Simulation summary

With SCAN, we obtain for orthorhombic B4CrRu [Pmma, No. 51] a D_calc of 6.53 g/cm³ and a DOS at the Fermi level of 0.20 per eV per atom.